Crystal	Symmetry	System	Functional	Formation energy [eV]
Ag2HgSnSe4	I-4	Va_Ag (q = 0) center, Ag-rich regime	r2SCAN+rVV10	0.6
Li2Mn5Si5O16	P1	Va_O (q = 0) center, O-rich regime	r2SCAN+U	5.2